First-principles data

With PBE, we obtain for Pd3PtGe4 (Pm) a density of states N(E) averaged over approximately EF ± 0.4 eV of 0.295 states/eV per atom and an energy of mixing ΔE_mix (reference states: PtGe and PdGe, both in space group Pnma) of -7.778 meV/atom.